Calculated properties

rev-vdW-DF2 gives the band of the antisymmetric C-H stretch of CH2 bonded to N and Ru (one mode per cell) at the reacting site after the step NMe2* → MeN=CH2* + H* (earlier: NMe2 is adsorbed alone) on uncovered (0001) face of ruthenium (1.0 nm² supercell) (remark: the product may have lower forms) a ⟨d⟩ of the stretching bonds of 1.109 Å.
DFT (PBEsol) predicts that the band of the symmetric Mo-C stretch of CH bonded to two C and two Mo (mixed with the skeletal bend at CH bonded to two C and two Mo; Mo-C stretch of CH bonded to two C and Mo; one mode per cell) at the reacting site before the step C5H5* + H* → CpH (earlier: CpH dissociates at a bond to H) on uncovered (110) face of molybdenum (1.1 nm² supercell) has a ⟨d⟩ of the stretching bonds of 2.344 Å.
r2SCAN+rVV10 gives the band of the antisymmetric C-H stretch of CH3 bonded to N (2 modes per cell) at the reacting site after the step SiMe3(NMe2) → SiMe3* + NMe2* on uncovered (111) face of copper (0.9 nm² supercell) (remark: the product may have lower forms) a ⟨d⟩ of the stretching bonds of 1.100 Å and a bond-parallel Cartesian force constant k_∥ between the two bonded atoms of 27.7 eV/Å².
DFT (PBEsol) predicts that the band of the Ga-O stretch of OH bonded to Ga (2 modes per cell) at the reacting site after the step O-HfCl3* + H2O → O-HfCl2(OH)* + HCl (earlier: HfCl4 binds at O-H and loses Cl as HCl) on a-InGaZnO4 terminated by OH at an areal density of 6.9 nm⁻² (1.2 nm² supercell) (remark: one small patch, and a learned potential made the glass; other bonds also changed, which the equation doesn't show; the product may have lower forms) has a ⟨d⟩ of the stretching bonds of 1.814 Å.
rev-vdW-DF2 gives the band of the O-H stretch of weakly hydrogen-bonded OH bonded to three La (the lower in wavenumber of 2 such; one mode per cell) on hydroxylated hexagonal La2O3(0001) at a coverage of 10.0 OH per nm² (1.2 nm² supercell) (remark: one of several forms of this termination) a ⟨d⟩ of the stretching bonds of 0.977 Å.
DFT (PBEsol) predicts that the band of the antisymmetric Ir-C stretch of CH bonded to two C and Ir (mixed with the skeletal bend at CH bonded to two C and Ir; rock of CH2 bonded to two C; the higher in wavenumber of 2 such; 2 modes per cell) at the reacting site after the step O-H* + Ir(EtCp)(cod) → O-Ir(cod)* + EtCpH (cod = 1,5-cyclooctadiene) on (101)-oriented alpha-cristobalite SiO2 with 4.9 Q3 Si-OH surface sites per nm² (1.6 nm² supercell) (remark: another conformer than in r2SCAN+rVV10; the product may have lower forms) has a ⟨d⟩ of the stretching bonds of 2.066 Å.
r2SCAN+rVV10 predicts that the band of the Si-O stretch of O bonded to two Hf and Si (mixed with the skeletal bend at Si bonded to three C and O; one mode per cell) at the reacting site after the step SiMe3Cl → SiMe3* + Cl* on bare monoclinic HfO2(-111) (1.3 nm² cell) (remark: the product may have lower forms) has a ⟨d⟩ of the stretching bonds of 1.672 Å, a bond-parallel Cartesian force constant k_∥ between the two bonded atoms of 19.0 eV/Å² and a contribution of the assigned motion to the band of 56 %.
r2SCAN+rVV10 gives the band of the symmetric Si-N stretch of NH bonded to two Si (mixed with the rock of SiH3 bonded to N; skeletal bend at SiH3 bonded to N; one mode per cell) at the reacting site after the step N-H* + SiH3(NiPr2) → N-SiH3* + HNiPr2 on β-Si3N4(0001) with 6.0 NH2 and 6.0 NH per nm² (1.5 nm² cell) (remark: the product may have lower forms) a ⟨d⟩ of the stretching bonds of 1.717 Å, a bond-parallel Cartesian force constant k_∥ between the two bonded atoms of 20.7 eV/Å² and a contribution of the assigned motion to the band of 33 %.
DFT (PBEsol) predicts that the band of the C-H stretch of CH3 bonded to N (the lower in wavenumber of 2 such; one mode per cell) at the reacting site after the step SiMe3(NMe2) → SiMe3* + NMe2* on pristine InP(110) (1.5 nm² supercell) (remark: the product may have lower forms) has a ⟨d⟩ of the stretching bonds of 1.116 Å.
rev-vdW-DF2 predicts that the band of the Si-H stretch of SiH2 bonded to Ge and Si (2 modes per cell) at the reacting site after the step Si2H6(g) → Si2H5* + H* (at two bonded surface atoms (bare Si and bare Ge)) on (110)-oriented silicon with hydrogen surface termination outside the reaction site (1.3 nm² supercell) (remark: the product may have lower forms) has a ⟨d⟩ of the stretching bonds of 1.503 Å.
rev-vdW-DF2 gives the band of the symmetric Al-Mo stretch of Mo bonded to four Al, two Cl and O (mixed with the motion of the slab's own bonds; Mo-Cl stretch of Cl bonded to Mo; one mode per cell) at the reacting site after the step MoO2Cl2 → MoOCl2* + O* on bare Al(111) (1.1 nm² cell) (remark: the product may have lower forms) a ⟨d⟩ of the stretching bonds of 2.607 Å.
DFT (PBEsol) gives the band of the free N-H stretch of hydrogen-bonded NH2 bonded to Ga (one mode per cell) at the reacting site after the step N-H* + HfCl4 → N-HfCl3* + HCl on GaN(10-10), with one NH2 on each top Ga and one H on each top N (1.0 nm² cell) (remark: the product may have lower forms) a ⟨d⟩ of the stretching bonds of 1.025 Å.
rev-vdW-DF2 predicts that the band of the Ge-Cl stretch of Cl bonded to Ge (8 modes per cell) on Ge(100)-(2×1), with one Cl on each dimer atom (1.3 nm² cell) has a ⟨d⟩ of the stretching bonds of 2.171 Å.
DFT (PBEsol) gives the band of the Al-O stretch of OH bonded to Al (mixed with the motion of the slab's own bonds; the lower in wavenumber of 2 such; 8 modes per cell) on (0001) surface of AlN with three quarters of the outermost aluminum atoms bonded to OH and the remainder to H2O (1.0 nm² supercell) (remark: the slab has an unscreened polarization field) a ⟨d⟩ of the stretching bonds of 1.777 Å.
DFT (PBEsol) predicts that the band of the antisymmetric Si-H stretch of SiH2 bonded to two Si (one mode per cell) at the reacting site after the step Si2H6(g) → Si2H5* + H* (at the two atoms of one dimer (bare Si and bare Si)) on clean Si0.5Ge0.5(001)-2×1 (2.5 nm² cell) (remark: the product may have lower forms) has a ⟨d⟩ of the stretching bonds of 1.503 Å.
r2SCAN+rVV10 gives the band of the Zn-O stretch of O bonded to Mo and Zn (2 modes per cell) at the reacting site after the step O-H* + MoO2Cl2 → O-MoO2Cl* + HCl on hydroxyl-covered wurtzite-type ZnO(0001) with 5.6 bridged OH groups per nm² (1.1 nm² supercell) (remark: the slab has an unscreened polarization field; the product may have lower forms) a ⟨d⟩ of the stretching bonds of 1.979 Å and a bond-parallel Cartesian force constant k_∥ between the two bonded atoms of 4.7 eV/Å².
DFT (PBEsol) predicts that the band of the antisymmetric Ir-O stretch of O bonded to two Ir and Ru (one mode per cell) at the reacting site after the step RuCp2 → Ru(C5H5)* + C5H5* on (2×2)-O/Ir(111), 0.25 ML in fcc hollow sites (1.0 nm² supercell) (remark: the product may have lower forms) has a ⟨d⟩ of the stretching bonds of 2.097 Å.
r2SCAN+rVV10 gives the band of the S-H stretch of hydrogen-bonded SH2 bonded to Zn (the higher in wavenumber of 2 such; one mode per cell) at the reacting site after the step S-H* + MoO2Cl2 → S-MoO2Cl* + HCl on zinc-blende ZnS(110), with one H2S for each top Zn, a third of them split into SH and H (1.2 nm² cell) (remark: the product may have lower forms) a ⟨d⟩ of the stretching bonds of 1.353 Å, a bond-parallel Cartesian force constant k_∥ between the two bonded atoms of 23.1 eV/Å² and a H···O hydrogen-bond length of 2.13 Å.